harmonic transition-state theory on optB88-vdW//rev-vdW-DF2 run on CH2CCHCCH(a) → CHCCHCCH(a) + H(a) on the Al-terminated (100) face of RuAl (remark: the same calculation in rev-vdW-DF2 missed its lab check on barriers) finished: log10 kf(200 °C) in s⁻¹ = 3.9, log10 kf(300 °C) in s⁻¹ = 5.5, log10 kf(400 °C) in s⁻¹ = 6.7, log10 of the reverse reaction rate per site in s⁻¹ at unit coverages and 300 °C = 4.9, log10 of the reactive uptake coefficient per gas-surface collision at T = 300 °C = 0.0
B2GP-PLYP-D3(BJ)//ωB97X-D3(BJ) run on electron-impact ion-pair formation of Re⁺ and S⁻ from gas-phase ReS (remark: not checked against measurements; a ground state's spin is unsure) finished: thermochemical threshold at 0 K = 9.60 eV
B2GP-PLYP-D3(BJ)//ωB97X-D3(BJ) run on dissociative ionization of gaseous SiH2(OH2) by electron impact to give SiH2 + H2O⁺ + 2 e⁻ (remark: not checked against measurements) finished: thermochemical threshold at 0 K = 13.03 eV
rev-vdW-DF2 run on SiF4_ads on molybdenum (111) (remark: this method missed its lab check) finished: adsorption energy ΔE_ads (exothermic negative) = -0.32 eV, formation energy (gas-phase references: HF, SiH4, H2) = -5.47 eV
HSE06-D3(BJ)//r2SCAN+rVV10 run on hydroxylated α-cristobalite SiO2(101) (4.9 OH/nm², single silanols), etch step (*O)SiF3 + MeOH(g) → *OH + SiF3(OCH3)(g) (MeOH breaking the last Si-O back bond; once the site has reacted with 2 HF), 1.63 nm² cell (remark: r2SCAN+rVV10 missed its lab check on barriers; a higher saddle may lie on the way; the saddle covers only a later part of the step) finished: activation energy Ea with respect to the adsorbed reactant state = 1.36 eV, ΔE‡ measured from the separated reactants = 0.62 eV
CCSD(T) with measured sublimation enthalpies run on reaction Rh(EtCp)(CO)2(g) + 41/2 H2O2(g) → Rh(s) + 9 CO2(g) + 25 H2O(g) finished: enthalpy of reaction at 298 K = -68.40 eV
LAK on r2SCAN geometries run on InGaZnO4 (R3m) with Sn on 6.25% of the Zn sites (7.7×10²⁰ cm⁻³), crystal with Ga and Zn in separate layers, periodic array of neutral dopants, at the undoped r2SCAN lattice, no spin-orbit coupling (remark: not checked against measurements; its carriers just fill a band of the ordered array, and might be free in a random alloy) finished: cell volume times rms matrix element of the dopant potential between conduction states separated by 0.60 Å⁻¹ and lying 1.09 eV from the band edge = 210 eV Å³
HSE06 on r2SCAN geometries run on 4H-SiC:Sb (P63mc, [Sb] = 3.0×10²¹ cm⁻³, 6.25% of C sites), periodic array of neutral dopants, site beside 4 Si (hexagonal), at the undoped r2SCAN lattice, site symmetry 3m, no spin-orbit coupling (remark: not checked against measurements; another form is close in energy, and other methods may prefer it; the valence band edge is ill-defined) finished: mean energy of the majority-spin Sb p level in the valence band (above the valence band edge) = -0.010 eV, bottom of the majority-spin Sb p level in the valence band (above the valence band edge) = -0.270 eV, top of the majority-spin Sb p level in the valence band (above the valence band edge) = 0.050 eV, filling of the majority-spin Sb p level in the valence band = 100 %, share on Sb of the majority-spin Sb p level in the valence band = 40 %
harmonic transition-state theory on rev-vdW-DF2 run on reaction Ni(iPr-dad)2* → Ni(iPr-dad)* + iPr-dad* on Al/Ni-terminated NiAl(110), iPr-dad: 1,4-diisopropyl-1,4-diazabutadiene (remark: this method missed its lab check on barriers; DFT didn't follow the whole path) finished: log10 kf(200 °C) in s⁻¹ = 5.3, log10 kf(300 °C) in s⁻¹ = 6.5, log10 kf(400 °C) in s⁻¹ = 7.4, log10 of the reverse reaction rate per site in s⁻¹ at unit coverages and 300 °C = -7.7, log10 of the reactive uptake coefficient per gas-surface collision at T = 300 °C = -2.2
r2SCAN+rVV10 run on Si44N62H26 model of a-SiN:H with 20% hydrogen content, reaction Si-N + HBr → Si-Br + H-N of one molecule with one Si-N bond, at one 1.79 Å bond picked for a low transition state, with the attacked Si bonded to 1 H and 3 N, and the leaving N to 1 H and 2 Si at angles of 119° and 126° to the bond, in the product (remark: the glass is a bond-switching model; the molecule falls apart with no barrier; the attacked bond doesn't fully break) finished: attacked-Si Bader charge = 2.89 e, Bader effective charge of the departing N atom = -1.65 e, net atomic charge of the molecule's Br from Bader analysis = -0.68 e, net atomic charge of the transferred H from Bader analysis = 0.46 e
rev-vdW-DF2 on r2SCAN+rVV10 geometries run on single Ti atom on free-standing graphene with a V_C monovacancy, 6% biaxial tensile strain (remark: the same calculation in r2SCAN+rVV10 missed its lab check) finished: E_sheet + E_free atom − E_sheet+atom at the most stable site = 9.56 eV, ΔETS for atom permeation, referenced to the gas-phase atom = -7.55 eV, energy at the most stable site relative to an adatom on the pristine sheet = -7.10 eV, energy of the penetration transition state referenced to the adatom on the pristine sheet = -5.09 eV
DFT (r2SCAN) run on Ta [Im-3m], Ca substituting for Ta at the (112) coherent twin boundary, after sliding sideways from the ideal structure (remark: not checked against measurements; the reference site may not be converged) finished: segregation energy at the site closest to the fault plane (negative = bound) = -0.234 eV
ωB97M-V/SMD//B3LYP-D4 run on cleavage of the Si–Si bond in the Si cluster model Si(OH)3-SiH3 by aqueous OH⁻, 3 further explicit waters, etchant at 1 mol/L, associative path (remark: this method missed its lab check) finished: largest free energy barrier at 25 °C measured from the reactants or any preceding minimum = 45.4 kJ mol⁻¹, log10 of the reaction rate per bond in 1/s from the Eyring equation at 25 °C with 1 M etchant = 4.8, common logarithm of the per-bond second-order rate constant k2 in L mol⁻¹ s⁻¹ (Eyring theory, 25 °C, infinite dilution) = 7.3
ωB97M-V//ωB97X-D3(BJ) run on gas-phase negative-ion formation process SeO + e⁻ → O⁻ + Se (remark: not checked against measurements) finished: thermochemical threshold at 0 K = 2.81 eV
DFT (r2SCAN) run on Cu substituting on the Mo site at the (211) twin interface in C11b-type MoSi2, one solute atom per 0.85 nm² (remark: not checked against measurements) finished: solute binding energy at the most stable site relative to a substitutional site in bulk MoSi2, negative if bound = -1.05 eV
ωB97M-V/C-PCM//B3LYP-D4 run on H2SO4-induced scission of the Si–O linkage of Si(OH)3-OH in the aqueous phase, 3 further explicit waters, etchant at 1 mol/L, its parts already together, associative path (remark: this method missed its lab check; the change with temperature is unreliable) finished: log10 of the Eyring rate constant per bond (s⁻¹) at 80 °C and 1 M preassociated etchant = 4.7, log10 of the Eyring rate constant per bond (s⁻¹) at 160 °C and 1 M preassociated etchant = 4.4
hybrid DFT (HSE06) run on N on O's site in a stack of amorphous SiO2 between TaN(001) electrodes with 4.0 more O per nm², 2.3 Å from the electrode's outer plane at interface 1, at a site bonded to 1 Si + 1 Ta, 8.0×10¹³ per cm² (remark: one site in one model; only its sign was checked against measurements) finished: electron barrier shift (positive for an increase in effective work function) = -0.03 eV
ωB97X-D3(BJ) run on gaseous GaF3, name: gallium trifluoride finished: Hirshfeld charge on Ga = 0.83 e, q_Hirshfeld per F atom = -0.28 e
DFT (r2SCAN) run on non-crystalline Sn-Zn oxide with Sn and Zn in a 2:1 molar ratio (remark: a learned potential made the glass; not checked against measurements) finished: mean Bader charge on Sn = 2.55 e, mean Bader charge on Zn = 1.35 e, mean Bader charge on O = -1.29 e
transition-state theory on ωB97M-V//r2SCAN+rVV10 run on non-crystalline Al2O3 with 7.2 surface OH groups per square nanometer, reaction OctPO3H2 → C8H18O3P* + H* (by O-H scission; OctPO3H2 = octylphosphonic acid), 2.22 nm² cell, gas at 10 Pa (remark: r2SCAN+rVV10 missed its lab check on sticking probabilities; includes a surface proton's move; one patch of a glass that a learned potential made; other bonds change too; the product can fall back, so it assumes a further step that takes 1 s; the slab has a lower form) finished: log₁₀ of the net reaction rate per surface site (s⁻¹) at 150 °C, side reactions ignored = -0.4, log₁₀ of the net reaction rate per surface site (s⁻¹) at 250 °C, side reactions ignored = -0.2, log₁₀ of the net reaction rate per surface site (s⁻¹) at 350 °C, side reactions ignored = 0.0, log₁₀ of the net reaction rate per surface site (s⁻¹) at 450 °C, side reactions ignored = 0.1
DFT-PBEsol run on β-Si3N4(0001) (NH2: 6.0 nm⁻², NH: 6.0 nm⁻²), band of the antisymmetric N-H stretch of weakly hydrogen-bonded NH2 bonded to Si (3 modes per cell) at the reacting site before the step N-H* + HfCp(NMe2)3 → N-Hf(C5H5)(NMe2)2* + HNMe2, 1.5 nm² cell finished: average bond length for the stretching mode = 1.023 Å
HSE06 on r2SCAN+rVV10 geometries run on rock salt AlN with Mg on 4.17% of the cation sites and Ta on 2.08% of the cation sites, stress-free, one quasi-random Al45Mg2TaN48 cell (remark: not checked against measurements) finished: VBM relative to wurtzite, aligned at the anions = 0.72 eV, ΔEc relative to wurtzite (anion-aligned) = -0.27 eV
HISS run on monoclinic HfO2 [P21/c], F substituting for O complexed with the O vacancy (F_O–V_O), on the O site with 4 Hf neighbours at a mean 2.20 Å and the O site with 3 Hf neighbours at a mean 2.08 Å, net spin 1 μB at charge +2 and 0 μB at charge +1, in a metastable form at charge +2 (remark: the pair isn't bound at some charges; such values missed their lab check) finished: Eem^vert (e⁻ capture, initial q = +2) = 1.47 eV, vertical optical ionization energy, electron to the conduction band, initial charge state +1 = 3.60 eV
r2SCAN+rVV10//rev-vdW-DF2 run on CCO_ads on ruthenium (10-15) (remark: the same calculation in rev-vdW-DF2 missed its lab check) finished: formation energy (gas-phase references: CH4, H2O, H2) = 2.31 eV
DFT (r2SCAN) run on amorphous In-Ga-Zn oxide (In:Ga:Zn = 3:1:1), O atom (bonded to 4 In; 3.75 Å from the defect) at an O vacancy (charge 0; the missing O was bonded to 2 In and 1 Zn; nearest metals In at 2.0 Å, Zn at 2.1 Å, In at 2.6 Å, In at 2.7 Å and Ga at 3.4 Å) (remark: such values missed their lab check; a learned potential made the glass; it may ionize in a larger cell) finished: ¹⁷O quadrupolar coupling constant C_Q = -2.67 MHz, asymmetry ηQ of the quadrupole coupling tensor = 0.89
r2SCAN ΔSCF on r2SCAN+rVV10 geometries run on bare (001) surface of C54-TiSi2, Cl atom (bonded to Ti of the surface) of reacted TiCl4 (split into Cl3Ti (on Si and Ti) and Cl (on Ti)), coverage 0.64 per nm² (remark: not checked against measurements; the thin slab distorts; the surface is metastable, as it has a lower form; other products may be lower) finished: Cl 2p3/2 binding energy shift relative to Cl bonded to Ti in gas-phase TiCl4 (work function of the adsorbate-free surface added) = -4.19 eV, Cl 2p3/2 initial-state shift vs. Ti-bound Cl in TiCl4(g), adsorbate-free surface work function added = -1.92 eV, Cl 2p3/2 core-level shift minus its initial-state part, both relative to Cl bonded to Ti in gas-phase TiCl4 and with the adsorbate-free surface work function added = -2.27 eV
hybrid DFT (HSE06) run on tetragonal (P42/nmc) ZrO2 with Sc on 6.25% of the cation sites, compensating vacancies on 1.56% of the O sites and uncompensated vacancies on 3.12% of the O sites, stress-free, one quasi-random Zr30Sc2O61 cell (remark: not checked against measurements) finished: shortest pseudocubic lattice parameter = 5.068 Å, second-longest pseudocubic lattice parameter = 5.069 Å, longest cell edge in the pseudocubic setting = 5.171 Å
DFT (r2SCAN) run on Ba2Mg17 [R-3m], r2SCAN structure finished: ballistic conductance per unit area across the (0001) plane = 0.371 ×10¹⁵ S/m², ballistic conductance per unit area across the (10-10) plane = 0.331 ×10¹⁵ S/m², ballistic conductance per unit area across the (11-20) plane = 0.328 ×10¹⁵ S/m², ballistic conductance per unit area across the (10-11) plane = 0.341 ×10¹⁵ S/m²
ωB97M-V//ωB97X-D3(BJ) run on the gas-phase protolysis ZrCl4 + HI → ZrCl3I + HCl finished: κ_Eck at 100 °C for the highest-lying TS = 1.2, κ_Eck at 200 °C for the highest-lying TS = 1.1, κ_Eck at 300 °C for the highest-lying TS = 1.1, κ_Eck at 400 °C for the highest-lying TS = 1
r2SCAN+rVV10 + harmonic transition-state theory on rescaled rev-vdW-DF2 geometries and vibrations run on outward hopping of N atoms at the Al3Sc(111) surface with Al/Sc termination, 1.1 N atoms/nm², from its most stable site up to 2.15 Å deep to that on the surface (remark: not checked against measurements) finished: decadic logarithm of the 200 °C rate coefficient in s⁻¹ = 7.7, decadic logarithm of the 300 °C rate coefficient in s⁻¹ = 8.6, decadic logarithm of the 400 °C rate coefficient in s⁻¹ = 9.2
DFT (r2SCAN) run on non-crystalline In–Ga–Zn oxide with [In]:[Ga]:[Zn] = 2:1:1, In atom (bonded to 5 O; 2.90 Å from the defect) at interstitial H (charge -1; as H on metal; nearest metals Ga at 1.5 Å, In at 2.3 Å, In at 2.9 Å, In at 3.1 Å and In at 3.3 Å) (remark: not checked against measurements; a learned potential made the glass; usually not the lowest form at this charge; includes a lasting rearrangement of the glass; without the cell's charged background, about 0.2 eV higher per unit of positive charge; with the core hole its sign may differ) finished: In 1s binding energy shift in the initial-state approximation, relative to the In mean in the pristine film = -0.04 eV, initial-state ΔBE(In 1s) vs. the same atom without the defect = 0.04 eV
LDA + Landauer transport run on cobalt at a Σ5 coincidence-site-lattice symmetric tilt boundary in fcc Ir, (210) plane and [001] tilt axis, substituting for Ir, 1.21 solute atoms per nm² (remark: the same calculation in r2SCAN missed its lab check on pure metals' clean boundaries; what a magnetic solute adds depends strongly on the functional; may not be converged) finished: impurity-induced excess boundary resistance (resistance × area) = 0.031 fΩ m², resistance-area product = 0.475 fΩ m², mean probability of electron backscattering at the interface = 49.6 %, Landauer conductance divided by cross-sectional area = 1.045 ×10¹⁵ S/m²